DFT results

Calculations on monoclinic (P21/c) Hf0.5Zr0.5O2 with Gd on 6.25% of the cation sites and compensating vacancies on 1.56% of the O sites (clamped to the polar phase's (001) plane at +3% biaxial strain, in its own lowest orientation, one quasi-random Hf15Zr15Gd2O63 cell) with r2SCAN+rVV10 yield an average Bader charge of Gd of 2.20 e, an average Bader charge of Hf of 2.72 e, an average Bader charge of Zr of 2.68 e and an average Bader charge of O of -1.36 e.

With r2SCAN+rVV10, we obtain for Gd-doped monoclinic HfO2 (P21/c) with Gd on 12.5% of cation sites and charge-compensating vacancies on 3.12% of O sites (in-plane lattice fixed to the polar phase's (001) plane at +2% biaxial strain, most stable orientation of this phase, one Hf28Gd4O62 special quasirandom structure) an average Bader charge of Gd of 2.20 e, an average Bader charge of Hf of 2.71 e and an average Bader charge of O of -1.37 e.

Calculations on Gd-substituted polar orthorhombic ZrO2 with Gd on 6.25% of cation sites and 1.56% of the O sites vacant to compensate it (in-plane lattice fixed to the polar phase's (111) plane at 0% biaxial strain, most stable orientation of this phase, one Zr30Gd2O63 special quasirandom structure) with r2SCAN+rVV10 yield an average Bader charge of Gd of 2.21 e, an average Bader charge of Zr of 2.69 e and an average Bader charge of O of -1.35 e.

With r2SCAN+rVV10, we obtain for Gd-doped monoclinic Hf0.5Zr0.5O2 (P21/c) with Gd on 12.5% of cation sites and charge-compensating vacancies on 3.12% of O sites (in-plane lattice fixed to the polar phase's (001) plane at 0% biaxial strain, most stable orientation of this phase, one Hf14Zr14Gd4O62 special quasirandom structure) an average Bader charge of Gd of 2.20 e, an average Bader charge of Hf of 2.71 e, an average Bader charge of Zr of 2.67 e and an average Bader charge of O of -1.36 e.

With r2SCAN+rVV10, we obtain for Gd/Ta-codoped HfO2 in the antipolar Pbca phase, 12.5 cation% Gd and 12.5 cation% Ta (fully relaxed Hf24Gd4Ta4O64 supercell, one special quasi-random structure) an average Bader charge of Gd of 2.20 e, an average Bader charge of Hf of 2.73 e, an average Bader charge of Ta of 3.03 e and an average Bader charge of O of -1.35 e.

Calculations on tetragonal (P42/nmc) HfO2 with Gd on 3.12% of the cation sites and Ta on 3.12% of the cation sites (stress-free, one quasi-random Hf30GdTaO64 cell) with r2SCAN+rVV10 (remark: the atoms moved further after the cell was relaxed, which leaves some stress) yield an average Bader charge of Gd of 2.22 e, an average Bader charge of Hf of 2.74 e, an average Bader charge of Ta of 3.02 e and an average Bader charge of O of -1.37 e.